Relaxed structures from a DFT study of Te on C's site in B4C (Cm)

They can include metastable forms and reference structures, such as a clean host or a free molecule. Learned potentials proposed many of the starting structures, and made any amorphous part.

A periodic cell (B96C23Te), relaxed in r2SCAN with forces of up to 0.43 eV/Å left:
120
Lattice="-4.8622 0 8.8409 -8.7521 -5.594 -0.0004 8.7521 -5.594 0.0004" pbc="T T T"
B 4.351 -8.379 0.011
B -0.002 -5.58 -0.001
B -4.416 -8.325 0.065
B 0.813 -9.744 0.494
B 0.869 -7.021 0.531
B 5.203 -6.93 0.539
B -3.518 -4.205 0.527
B 0.872 -4.15 0.528
B 0.801 -1.441 0.48
B -3.406 -6.886 0.571
B 5.2 -4.2 0.562
B -1.876 -7.675 1.181
B -6.454 -6.477 1.21
B -6.435 -4.68 1.269
B -2.009 -3.656 1.329
B -2.035 -1.872 1.327
B -0.632 -10.304 1.401
B -2.023 -9.368 1.372
B -4.986 -7.325 1.382
B -0.548 -6.476 1.448
B 2.376 -6.482 1.354
B -0.575 -4.655 1.418
B 2.387 -4.674 1.355
B -4.969 -3.71 1.446
B -0.623 -0.92 1.401
B 3.784 -7.479 1.45
B 3.793 -3.665 1.468
B -2.392 -6.557 2.076
B 0.873 -9.742 2.221
B 0.886 -1.455 2.212
B -3.484 -9.733 2.317
B 0.949 -7.007 2.282
B 5.304 -6.94 2.281
B -3.412 -4.212 2.277
B 0.931 -4.17 2.279
B -7.122 -5.594 2.567
B -4.162 -6.698 2.73
B -2.461 -8.297 2.758
B 1.818 -5.584 2.8
B -2.562 -2.771 2.785
B -8.808 -5.599 2.861
B 0.035 -5.589 2.936
B -4.351 -2.787 2.922
C -3.021 -5.573 2.959
C 1.082 -8.395 3.082
B -4.325 -8.329 3.065
C 5.442 -5.559 3.109
C 1.067 -2.793 3.1
B -0.252 -8.403 3.585
B 4.094 -5.557 3.552
B -0.279 -2.794 3.576
Te -5.612 -5.65 3.897
C -1.576 -8.378 4.1
C 2.764 -5.598 4.089
C -1.614 -2.79 4.085
B -2.444 -11.178 4.422
B 1.924 -8.339 4.422
C -9.469 -5.594 4.386
B -2.435 -5.586 4.407
C -0.691 -5.588 4.433
B 1.904 -2.883 4.448
C -5.048 -2.701 4.434
C -5.082 -8.525 4.5
B -1.564 -9.744 4.946
B -1.566 -1.433 4.949
B -1.562 -7.022 4.963
B 2.809 -6.924 4.959
B 2.789 -4.292 4.993
B -1.562 -4.153 4.959
B -5.862 -3.999 5.043
B -5.947 -7.225 5.112
B -4.447 -9.364 5.836
B -4.425 -7.576 5.841
B -8.811 -6.506 5.776
B -3.031 -6.508 5.848
B -0.067 -6.488 5.801
B -8.8 -4.702 5.758
B -3.014 -4.674 5.85
B -0.071 -4.707 5.796
B -4.382 -3.62 5.822
B -4.427 -1.84 5.803
B -3 -10.286 5.863
B -7.418 -7.547 5.905
B 1.356 -7.463 5.865
B 1.342 -3.759 5.883
B -7.38 -3.684 5.865
B -3 -0.889 5.862
B -1.487 -9.759 6.694
B -1.511 -7.009 6.706
B 2.86 -6.952 6.711
B 2.844 -4.261 6.733
B -5.855 -4.19 6.731
B -1.501 -4.161 6.712
B -1.494 -1.421 6.705
B -5.889 -7.027 6.769
B -9.368 -5.589 7.217
B -0.646 -5.584 7.238
B -4.997 -2.766 7.236
B -6.831 -8.45 7.347
B -5.018 -8.435 7.261
B -11.172 -5.587 7.306
B -2.431 -5.586 7.324
B -6.801 -2.776 7.341
C -1.38 -8.388 7.528
C -5.732 -5.601 7.513
C 2.929 -5.614 7.549
C -1.369 -2.785 7.545
B -2.722 -8.388 8.003
B -7.081 -5.572 7.983
B -2.707 -2.78 8.023
B 1.604 -5.564 8.069
C -4.06 -8.382 8.519
C -8.41 -5.554 8.493
C 0.26 -5.564 8.545
C -4.056 -2.796 8.503
C -11.956 -5.58 8.75
C -7.548 -8.41 8.773
C -3.137 -5.58 8.819
B 3.831 -5.6 8.82
C -7.532 -2.762 8.818

A periodic cell (B96C23Te, charge +1, atomic moments summing to 0.6 μB), relaxed in r2SCAN with forces of up to 0.33 eV/Å left:
120
Lattice="-4.8622 0 8.8409 -8.7521 -5.594 -0.0004 8.7521 -5.594 0.0004" pbc="T T T"
B 4.351 -8.38 0.012
B -4.395 -8.344 0.04
B 0.82 -9.743 0.495
B 0.866 -7.025 0.529
B 5.204 -6.936 0.541
B -3.514 -4.203 0.529
B 0.873 -4.149 0.525
B 0.806 -1.443 0.485
B -3.466 -6.895 0.581
B 5.2 -4.22 0.55
B -1.893 -7.677 1.182
B -6.457 -6.488 1.233
B -6.429 -4.685 1.27
B -2.005 -3.652 1.331
B -2.033 -1.871 1.333
B -0.62 -10.298 1.405
B -2.026 -9.365 1.36
B -5.006 -7.403 1.409
B -0.544 -6.468 1.447
B 2.372 -6.488 1.354
B 2.378 -4.683 1.353
B -0.573 -4.648 1.418
B -4.967 -3.713 1.448
B -0.623 -0.915 1.404
B 3.782 -7.483 1.452
B 3.782 -3.671 1.463
B -2.35 -6.517 2.068
B 0.877 -9.739 2.226
B 0.879 -1.454 2.22
B -3.465 -9.759 2.305
B 0.944 -7.007 2.286
B 5.302 -6.944 2.283
B -3.409 -4.202 2.279
B 0.932 -4.168 2.278
B -7.116 -5.596 2.575
B -4.09 -6.704 2.697
B -2.518 -8.317 2.776
B 1.819 -5.586 2.8
B -2.56 -2.768 2.79
B -8.806 -5.598 2.868
B 0.039 -5.582 2.94
B -4.352 -2.785 2.928
B -4.37 -8.373 3.004
C -3.002 -5.562 2.965
C 1.073 -8.393 3.091
C 5.437 -5.562 3.11
C 1.062 -2.795 3.099
B -0.262 -8.394 3.595
B 4.095 -5.582 3.58
B -0.284 -2.792 3.579
Te -5.602 -5.634 3.9
C -1.6 -8.373 4.088
C 2.759 -5.597 4.091
C -1.617 -2.786 4.089
B -2.441 -11.177 4.424
B 1.921 -8.333 4.427
C -9.468 -5.592 4.388
B -2.426 -5.578 4.418
C -0.689 -5.583 4.433
B 1.894 -2.879 4.446
C -5.051 -2.698 4.437
C -5.091 -8.515 4.479
B -1.567 -9.741 4.947
B -1.561 -7.019 4.964
B 2.806 -6.921 4.965
B 2.791 -4.287 4.985
B -1.561 -4.145 4.963
B -1.567 -1.431 4.95
B -5.942 -7.218 5.097
B -5.868 -3.99 5.051
B -4.442 -9.357 5.824
B -4.419 -7.571 5.832
B -8.81 -6.5 5.774
B -3.029 -6.504 5.85
B -0.066 -6.487 5.8
B -8.801 -4.695 5.761
B -0.07 -4.703 5.796
B -4.384 -3.616 5.825
B -4.427 -1.837 5.805
B -3 -10.284 5.864
B -7.416 -7.539 5.899
B 1.355 -7.459 5.87
B -3.015 -4.668 5.853
B 1.343 -3.752 5.884
B -7.383 -3.677 5.87
B -3.001 -0.886 5.864
B -1.488 -9.756 6.697
B -1.51 -7.01 6.706
B 2.862 -6.949 6.714
B 2.853 -4.255 6.726
B -5.858 -4.185 6.736
B -1.5 -4.16 6.713
B -1.493 -1.416 6.702
B -5.885 -7.02 6.761
B -9.369 -5.586 7.219
B -0.647 -5.586 7.235
B -4.998 -2.762 7.24
B -6.819 -8.441 7.343
B -5.01 -8.431 7.254
B -11.171 -5.585 7.309
B -2.432 -5.587 7.326
B -6.801 -2.773 7.346
C -1.377 -8.387 7.528
C -5.735 -5.598 7.511
C 2.94 -5.606 7.546
C -1.364 -2.781 7.543
B -2.719 -8.388 8.001
B -7.085 -5.566 7.977
B 1.607 -5.585 8.042
B -2.709 -2.782 8.007
C -4.058 -8.383 8.516
C -8.413 -5.567 8.507
C 0.268 -5.575 8.538
C -4.053 -2.795 8.503
C -7.541 -8.426 8.784
C -11.947 -5.583 8.757
B -4.868 -5.577 8.838
C -3.142 -5.584 8.819
B 3.839 -5.598 8.821
C -7.533 -2.762 8.82

A periodic cell (B96C23Te, charge +4), relaxed in r2SCAN with forces of up to 0.26 eV/Å left:
120
Lattice="-4.8622 0 8.8409 -8.7521 -5.594 -0.0004 8.7521 -5.594 0.0004" pbc="T T T"
B -0.029 -5.595 0.029
B 0.862 -9.735 0.47
B -3.427 -7.043 0.535
B 0.861 -7.027 0.546
B 5.24 -6.944 0.544
B -3.425 -4.15 0.541
B 0.859 -4.163 0.547
B 5.245 -4.247 0.542
B 0.862 -1.455 0.471
B -4.806 -5.606 0.928
B -6.386 -6.473 1.228
B -6.383 -4.726 1.225
B -0.548 -10.264 1.433
B -1.981 -9.286 1.362
B -4.895 -7.489 1.433
B -1.971 -7.479 1.389
B 2.366 -6.493 1.365
B 2.366 -4.7 1.363
B -4.894 -3.699 1.439
B -1.971 -3.713 1.391
B -1.983 -1.903 1.361
B -0.549 -0.922 1.433
B 3.792 -7.468 1.453
B -0.562 -6.497 1.472
B -0.561 -4.691 1.47
B 3.792 -3.721 1.452
B 0.964 -9.731 2.255
B -3.433 -6.964 2.337
B 0.944 -7.012 2.299
B 5.323 -6.965 2.294
B -3.428 -4.22 2.34
B 0.943 -4.177 2.299
B 5.324 -4.222 2.292
B 0.964 -1.46 2.253
B -6.974 -5.598 2.6
B -2.542 -8.4 2.825
B 1.821 -5.594 2.821
B -2.542 -2.784 2.828
B -8.705 -5.596 2.9
B 0.018 -5.595 2.945
B -4.345 -8.418 2.956
B -4.345 -2.771 2.958
C 1.098 -8.401 3.105
C 5.454 -5.594 3.103
C 1.095 -2.79 3.104
C -3.402 -5.592 3.155
B -0.249 -8.359 3.596
B 4.118 -5.592 3.612
B -0.251 -2.828 3.598
Te -5.401 -5.591 3.94
C -1.594 -8.377 4.095
C 2.776 -5.593 4.099
C -1.595 -2.808 4.098
B 1.934 -8.327 4.444
B -11.16 -5.593 4.408
C -9.417 -5.591 4.393
C -0.735 -5.593 4.417
B 1.933 -2.863 4.442
C -5.053 -8.488 4.457
B -2.482 -5.596 4.469
C -5.05 -2.699 4.459
B -1.538 -9.745 4.938
B -1.537 -1.441 4.939
B -1.573 -7.027 4.97
B 2.818 -6.911 4.981
B 2.819 -4.276 4.979
B -1.576 -4.162 4.971
B -5.876 -7.199 5.088
B -5.87 -3.986 5.09
B -2.983 -10.284 5.837
B -4.413 -9.346 5.812
B -8.777 -6.506 5.769
B -0.068 -6.487 5.79
B -8.776 -4.687 5.764
B -0.068 -4.705 5.787
B -4.412 -1.845 5.812
B -2.984 -0.9 5.841
B -4.386 -7.56 5.871
B -7.38 -7.517 5.885
B 1.362 -7.447 5.874
B -3.011 -6.514 5.904
B -3.011 -4.673 5.903
B -7.379 -3.671 5.887
B 1.361 -3.738 5.877
B -4.384 -3.629 5.876
B -1.48 -9.754 6.68
B -1.49 -7.017 6.719
B 2.881 -6.943 6.724
B -1.49 -4.173 6.72
B 2.882 -4.243 6.722
B -1.48 -1.434 6.679
B -5.885 -7.001 6.785
B -5.885 -4.184 6.784
B -9.391 -5.594 7.163
B -0.632 -5.594 7.24
B -4.991 -8.427 7.263
B -11.175 -5.593 7.258
B -4.991 -2.759 7.264
B -6.783 -8.426 7.351
B -2.419 -5.595 7.362
B -6.783 -2.762 7.353
C -1.346 -8.405 7.532
C -1.348 -2.785 7.53
C -5.864 -5.594 7.59
C 2.983 -5.592 7.552
B -2.702 -8.349 7.972
B 1.634 -5.597 7.988
B -2.703 -2.841 7.97
B -7.177 -5.589 8.229
C -4.029 -8.377 8.52
C 0.311 -5.597 8.531
C -4.03 -2.811 8.52
C -8.613 -5.597 8.58
C -11.955 -5.592 8.695
C -7.489 -8.44 8.828
B -0.48 -8.368 8.837
C -3.155 -5.593 8.833
B 3.855 -5.596 8.832
B -0.479 -2.827 8.832
C -7.489 -2.749 8.832

A periodic cell (B96C23Te, charge +3, atomic moments summing to 0.6 μB), relaxed in r2SCAN with forces of up to 0.32 eV/Å left:
120
Lattice="-4.8622 0 8.8409 -8.7521 -5.594 -0.0004 8.7521 -5.594 0.0004" pbc="T T T"
B 4.379 -8.371 0.009
B -0.03 -5.595 0.029
B 4.38 -2.823 0.006
B 0.845 -9.74 0.46
B 0.861 -7.024 0.546
B 0.861 -4.165 0.546
B 5.249 -4.241 0.549
B 0.844 -1.449 0.459
B -3.432 -7.038 0.556
B 5.243 -6.949 0.55
B -3.429 -4.153 0.557
B -4.863 -5.609 0.945
B -6.406 -6.465 1.194
B -6.403 -4.734 1.193
B -0.562 -10.266 1.428
B -1.985 -9.29 1.364
B -4.88 -7.486 1.446
B -1.968 -7.481 1.394
B 2.372 -6.494 1.366
B 2.373 -4.699 1.364
B -4.88 -3.704 1.449
B -1.967 -3.709 1.396
B -1.987 -1.899 1.361
B -0.564 -0.919 1.428
B 3.79 -7.479 1.456
B -0.56 -6.496 1.473
B -0.558 -4.69 1.472
B 3.791 -3.709 1.455
B 0.963 -9.735 2.241
B 0.962 -1.456 2.238
B 0.948 -7.012 2.298
B 5.325 -6.969 2.295
B 0.947 -4.177 2.298
B 5.327 -4.218 2.293
B -3.402 -6.973 2.35
B -3.4 -4.214 2.35
B -6.991 -5.598 2.582
B -2.525 -8.4 2.826
B 1.824 -5.594 2.82
B -2.527 -2.786 2.827
B -8.718 -5.595 2.889
B 0.023 -5.594 2.947
B -4.331 -8.407 2.958
B -4.332 -2.781 2.958
C 1.102 -8.404 3.096
C 5.458 -5.594 3.1
C 1.1 -2.786 3.096
C -3.356 -5.593 3.16
B -0.24 -8.372 3.599
B 4.12 -5.592 3.599
B -0.243 -2.818 3.598
Te -5.388 -5.598 3.888
C -1.58 -8.382 4.105
C 2.781 -5.593 4.098
C -1.582 -2.804 4.106
B 1.94 -8.336 4.438
B -11.161 -5.594 4.409
C -9.421 -5.593 4.392
C -0.726 -5.593 4.425
B 1.938 -2.853 4.436
C -5.046 -8.481 4.456
B -2.467 -5.596 4.476
C -5.045 -2.705 4.457
B -1.534 -9.749 4.944
B -1.532 -1.438 4.943
B -1.564 -7.03 4.977
B 2.821 -6.917 4.976
B 2.822 -4.27 4.974
B -1.566 -4.158 4.979
B -5.87 -7.18 5.074
B -5.865 -4.004 5.077
B -2.984 -10.284 5.835
B -4.413 -9.34 5.81
B -8.777 -6.499 5.774
B -0.061 -6.488 5.795
B -8.777 -4.691 5.77
B -0.061 -4.703 5.794
B -4.412 -1.851 5.81
B -2.984 -0.902 5.839
B -4.387 -7.552 5.867
B -7.376 -7.508 5.877
B 1.365 -7.455 5.869
B -3.004 -6.514 5.905
B -3.004 -4.674 5.904
B -7.375 -3.678 5.879
B 1.365 -3.729 5.87
B -4.386 -3.638 5.871
B -1.482 -9.759 6.688
B -1.484 -7.018 6.725
B 2.878 -6.948 6.717
B -1.485 -4.17 6.726
B 2.879 -4.238 6.715
B -1.481 -1.429 6.686
B -5.889 -6.992 6.779
B -5.888 -4.193 6.779
B -9.387 -5.594 7.18
B -0.628 -5.594 7.247
B -6.787 -8.42 7.346
B -4.995 -8.42 7.257
B -11.189 -5.593 7.257
B -6.787 -2.768 7.347
B -4.995 -2.765 7.258
B -2.415 -5.595 7.362
C -1.35 -8.406 7.54
C 2.954 -5.591 7.535
C -1.351 -2.783 7.539
C -5.878 -5.594 7.599
B -2.704 -8.354 7.982
B 1.616 -5.596 8.001
B -2.705 -2.834 7.98
B -7.184 -5.592 8.28
C -4.037 -8.374 8.517
C 0.301 -5.596 8.546
C -4.037 -2.814 8.516
C -8.624 -5.597 8.608
C -12.008 -5.593 8.673
C -7.498 -8.428 8.823
C -3.15 -5.593 8.835
B 3.827 -5.596 8.819
C -7.498 -2.761 8.826

A periodic cell (B96C23Te, charge +2), relaxed in r2SCAN with forces of up to 0.33 eV/Å left:
120
Lattice="-4.8622 0 8.8409 -8.7521 -5.594 -0.0004 8.7521 -5.594 0.0004" pbc="T T T"
B -0.015 -5.593 0.008
B 0.868 -9.747 0.501
B -3.521 -7.005 0.456
B 0.862 -7.031 0.523
B 5.257 -6.926 0.501
B 5.259 -4.259 0.5
B -3.518 -4.181 0.458
B 0.859 -4.155 0.523
B 0.871 -1.437 0.501
B -1.993 -9.335 1.317
B -1.992 -7.548 1.304
B -6.372 -6.5 1.331
B 2.363 -6.481 1.331
B -6.372 -4.686 1.328
B 2.363 -4.707 1.328
B -1.992 -3.641 1.308
B -1.992 -1.854 1.316
B -0.577 -10.288 1.394
B -4.997 -7.563 1.369
B 3.789 -7.418 1.385
B -0.587 -6.507 1.442
B -0.587 -4.679 1.44
B 3.788 -3.766 1.386
B -4.995 -3.62 1.375
B -0.576 -0.897 1.397
B -3.495 -7.25 2.117
B -3.493 -3.938 2.123
B 0.922 -9.762 2.244
B 5.317 -6.919 2.247
B 5.317 -4.266 2.245
B 0.925 -1.422 2.245
B 0.943 -7.019 2.271
B 0.941 -4.167 2.271
B -2.547 -8.472 2.768
B -6.982 -5.591 2.754
B 1.825 -5.592 2.784
B -2.546 -2.713 2.771
B -4.397 -8.488 2.856
B -8.76 -5.592 2.863
B 0.05 -5.593 2.923
B -4.396 -2.697 2.859
C 1.069 -8.397 3.091
C 5.454 -5.592 3.093
C 1.069 -2.79 3.089
Te -3.478 -5.595 3.179
B -0.275 -8.408 3.559
B 4.112 -5.592 3.568
B -0.274 -2.775 3.558
C -1.614 -8.395 4.074
C -6.29 -5.592 4.116
C 2.774 -5.591 4.075
C -1.612 -2.785 4.076
C -5.091 -8.419 4.354
B 1.94 -8.376 4.402
C -9.448 -5.591 4.379
B 6.326 -5.592 4.407
C -5.089 -2.762 4.357
B 1.938 -2.812 4.4
C -0.573 -5.591 4.46
B -4.945 -5.599 4.57
B -2.154 -5.589 4.662
B -1.553 -9.76 4.936
B 2.828 -6.954 4.931
B 2.83 -4.231 4.93
B -1.551 -1.422 4.936
B -1.475 -7.091 5.005
B -6.029 -6.943 4.965
B -6.02 -4.243 4.965
B -1.479 -4.091 5.006
B -4.412 -9.261 5.72
B -4.433 -7.397 5.72
B -4.431 -3.788 5.727
B -4.411 -1.923 5.72
B -3.001 -10.269 5.833
B -8.809 -6.495 5.767
B 0.015 -6.506 5.803
B -8.808 -4.69 5.765
B 0.015 -4.682 5.8
B -3.001 -0.912 5.835
B -7.402 -7.492 5.886
B 1.404 -7.485 5.861
B -2.915 -6.493 5.935
B -2.916 -4.686 5.933
B -7.399 -3.691 5.887
B 1.404 -3.699 5.861
B -5.818 -9.8 6.674
B -1.492 -9.766 6.684
B -5.906 -6.972 6.728
B -1.434 -7.027 6.735
B -5.903 -4.21 6.729
B -1.433 -4.158 6.735
B -5.819 -1.382 6.677
B -1.492 -1.417 6.684
B -4.975 -8.357 7.198
B -9.374 -5.591 7.204
B -0.557 -5.591 7.232
B -4.974 -2.824 7.201
B -6.769 -8.422 7.323
B -11.17 -5.591 7.311
B -6.769 -2.763 7.325
B -2.357 -5.592 7.385
C -1.355 -8.397 7.51
C -5.753 -5.592 7.531
C 3.065 -5.59 7.471
C -1.355 -2.788 7.508
B -2.695 -8.396 7.995
B -7.099 -5.592 8
B 1.73 -5.587 7.974
B -2.695 -2.789 7.995
C -4.037 -8.377 8.487
C -8.437 -5.591 8.51
C 0.396 -5.591 8.487
C -4.037 -2.806 8.489
C -7.504 -8.428 8.785
B -0.494 -8.348 8.805
C -11.88 -5.591 8.798
C -3.14 -5.592 8.828
B 3.902 -5.593 8.811
C -7.504 -2.754 8.786
B -0.494 -2.839 8.803

A periodic cell (B96C23Te), relaxed in r2SCAN with forces of up to 0.49 eV/Å left:
120
Lattice="-4.8622 0 8.8409 -8.7521 -5.594 -0.0004 8.7521 -5.594 0.0004" pbc="T T T"
B -8.72 -5.583 0.004
B 0.004 -5.578 0.009
C 1.734 -5.574 0
B -3.473 -7.025 0.467
B 0.886 -7.014 0.538
B 5.287 -6.918 0.496
B 5.319 -4.286 0.499
B -3.498 -4.175 0.471
B 0.867 -4.119 0.53
B 0.778 -1.479 0.542
B 0.94 -9.761 0.563
B -6.335 -6.784 1.025
B -1.953 -9.334 1.309
B -1.939 -7.546 1.317
B 2.377 -6.457 1.347
B 2.381 -4.687 1.334
B -1.964 -3.627 1.31
B -1.969 -1.836 1.323
B -0.558 -10.249 1.408
B -4.889 -7.656 1.363
B 3.821 -7.387 1.393
B -0.561 -6.489 1.443
B -0.571 -4.662 1.441
B 3.862 -3.802 1.386
B -4.958 -3.564 1.396
B -0.574 -0.858 1.437
B -6.322 -4.654 1.491
B -3.382 -7.232 2.134
B -3.431 -3.944 2.129
B 0.847 -9.69 2.316
B -7.741 -6.964 2.289
B 0.951 -6.979 2.287
B 5.34 -6.91 2.254
B 5.357 -4.273 2.26
B 0.947 -4.139 2.285
B -5.865 -6 2.481
B -2.494 -8.478 2.772
B 1.825 -5.562 2.802
B -2.518 -2.707 2.774
B -4.326 -8.485 2.874
B -8.842 -5.562 2.91
B 0.024 -5.564 2.921
B -4.354 -2.689 2.869
C 1.076 -8.319 3.129
C 5.471 -5.594 3.118
B -7.217 -5.424 3.119
C 1.084 -2.757 3.116
Te -3.756 -5.585 3.216
B -0.268 -8.381 3.569
B 4.123 -5.586 3.584
B -0.26 -2.767 3.592
C -1.603 -8.393 4.097
C 2.784 -5.585 4.082
C -1.606 -2.779 4.093
C -6.223 -5.646 4.195
B -6.795 -8.401 4.439
C -5.053 -8.392 4.391
B 1.968 -8.372 4.427
C -9.491 -5.592 4.417
C -0.671 -5.577 4.438
C -5.052 -2.784 4.377
B -11.189 -5.595 4.451
B -2.331 -5.577 4.667
B 2.84 -6.947 4.949
B -5.897 -4.243 4.918
B 2.842 -4.232 4.948
B -1.555 -9.753 4.961
B -1.538 -7.054 4.994
B -5.972 -6.957 4.975
B -1.542 -4.104 5.013
B -1.558 -1.431 4.98
B -4.403 -9.283 5.767
B -4.416 -7.476 5.772
B -8.802 -6.508 5.796
B -0.028 -6.486 5.787
B -8.789 -4.695 5.771
B -0.039 -4.672 5.803
B -7.358 -3.694 5.845
B -4.403 -3.701 5.773
B -4.401 -1.9 5.768
B -2.994 -10.271 5.863
B -7.374 -7.51 5.889
B 1.402 -7.466 5.86
B 1.4 -3.718 5.871
B -2.998 -0.905 5.878
B -2.981 -6.498 5.954
B -2.977 -4.654 5.958
B -1.471 -9.758 6.7
B -5.852 -6.98 6.715
B -1.464 -7.004 6.73
B -5.847 -4.216 6.68
B 2.931 -4.228 6.693
B -5.823 -1.374 6.692
B -1.488 -1.429 6.737
B -1.494 -4.122 6.77
B -4.956 -8.395 7.224
B -9.357 -5.589 7.219
B -0.596 -5.575 7.229
B -4.945 -2.805 7.21
B -6.738 -8.425 7.326
B -11.165 -5.571 7.325
B -6.751 -2.783 7.306
B -2.38 -5.569 7.389
C -1.344 -8.378 7.513
C -5.728 -5.59 7.525
C 3.079 -5.595 7.514
C -1.393 -2.784 7.59
B -2.681 -8.39 8.002
B -7.073 -5.589 7.993
B 1.733 -5.6 7.961
C -4.008 -8.386 8.531
C -8.409 -5.594 8.522
C 0.397 -5.601 8.461
C -4.065 -2.785 8.512
B -2.582 -2.5 8.49
C -7.446 -8.451 8.786
B -0.475 -8.332 8.809
C -11.873 -5.559 8.804
B -0.385 -2.882 8.764
C -7.483 -2.76 8.78

A periodic cell (B96C23Te, charge -2), relaxed in r2SCAN with forces of up to 0.29 eV/Å left:
120
Lattice="-4.8622 0 8.8409 -8.7521 -5.594 -0.0004 8.7521 -5.594 0.0004" pbc="T T T"
B 0.001 -5.589 0.015
B 0.902 -9.789 0.544
B -3.485 -6.988 0.502
B 0.884 -7.022 0.542
B 5.26 -6.92 0.516
B -3.5 -4.182 0.498
B 5.287 -4.246 0.526
B 0.86 -4.144 0.518
B 0.664 -1.575 0.559
B -6.447 -6.825 0.85
B -1.972 -9.307 1.325
B -1.964 -7.51 1.348
B 2.383 -6.459 1.343
B 2.384 -4.678 1.332
B -1.981 -3.648 1.33
B -1.994 -1.847 1.311
B -0.591 -10.263 1.399
B -4.937 -7.546 1.441
B 3.815 -7.398 1.404
B 3.838 -3.744 1.411
B -4.973 -3.576 1.424
B -0.635 -0.859 1.386
B -0.56 -6.486 1.462
B -6.285 -4.679 1.503
B -0.571 -4.674 1.457
B -3.406 -7.171 2.188
B -7.704 -6.973 2.25
B -3.45 -3.98 2.167
B 0.873 -9.71 2.275
B 0.961 -6.984 2.286
B 5.334 -6.913 2.259
B 5.34 -4.239 2.276
B 0.953 -4.146 2.28
B -5.951 -6.085 2.356
B -2.503 -8.447 2.786
B 1.842 -5.564 2.794
B -2.525 -2.718 2.779
B -4.334 -8.451 2.897
B -8.875 -5.567 2.905
B 0.064 -5.567 2.943
B -4.353 -2.694 2.875
C 1.088 -8.332 3.107
C 5.464 -5.582 3.111
B -7.277 -5.505 3.068
C 1.102 -2.766 3.103
Te -3.718 -5.57 3.371
B -0.256 -8.42 3.537
B 4.122 -5.584 3.583
B -0.244 -2.736 3.568
C -1.579 -8.387 4.1
C -6.213 -5.669 4.097
C 2.788 -5.585 4.09
C -1.582 -2.768 4.09
B -6.791 -8.399 4.437
C -5.052 -8.383 4.398
C -9.511 -5.582 4.402
B -6.784 -2.792 4.412
C -5.056 -2.788 4.369
B -2.449 -11.179 4.45
C -0.559 -5.571 4.485
B -2.166 -5.564 4.642
B 2.842 -6.961 4.946
B -5.963 -6.944 4.945
B -5.905 -4.277 4.87
B -1.558 -9.748 4.957
B -1.475 -7.055 5.01
B 2.847 -4.224 4.954
B -1.473 -4.089 5.031
B -1.554 -1.42 4.977
B -4.39 -3.725 5.747
B -4.4 -9.265 5.77
B -4.393 -7.451 5.758
B -8.805 -6.502 5.796
B 0.025 -6.49 5.822
B -8.795 -4.698 5.76
B 0.018 -4.663 5.838
B -7.357 -3.713 5.821
B -4.401 -1.918 5.766
B -2.997 -10.261 5.854
B -7.365 -7.494 5.876
B 1.419 -7.484 5.861
B -2.917 -6.481 5.941
B -2.915 -4.659 5.946
B 1.422 -3.702 5.884
B -3.003 -0.904 5.872
B -5.85 -4.239 6.649
B -5.817 -9.811 6.693
B -1.472 -9.754 6.692
B -5.845 -6.968 6.699
B -1.429 -7.001 6.746
B -5.823 -1.387 6.684
B -1.489 -1.425 6.734
B -1.457 -4.113 6.788
B -4.952 -8.38 7.218
B -9.364 -5.586 7.215
B -4.965 -2.84 7.186
B -6.739 -8.407 7.331
B -11.177 -5.555 7.314
B -0.549 -5.569 7.251
B -6.758 -2.799 7.291
B -2.348 -5.567 7.388
C -1.352 -8.382 7.526
C -5.735 -5.593 7.528
C 3.056 -5.595 7.486
C -1.408 -2.772 7.602
B -2.687 -8.416 8.03
B -7.079 -5.585 8.003
B 1.756 -5.603 8.068
C -4.022 -8.39 8.532
C -8.418 -5.58 8.521
C 0.397 -5.582 8.517
C -4.112 -2.842 8.482
B -2.637 -2.474 8.474
B -4.85 -11.18 8.829
C -7.473 -8.421 8.801
B -0.487 -8.344 8.83
C -3.118 -5.579 8.839
C -11.85 -5.539 8.781
C -7.498 -2.77 8.783
B -0.423 -2.832 8.8
